Computed values

crystal & symmetry & theory & remark & energy of mixing from Na and In in the Im-3m structure [meV/atom] \\
\hline
In3Na & Fm-3m, no. 225 & PET-OMat-S (machine-learned potential) & doubtful: the cell and its end members may not have kept one structure & -113.7 \\